- Ba2Pt2RhAuB4 [C222]: PET-OMat-S (machine-learned potential) volume 18.4 Å³ per atom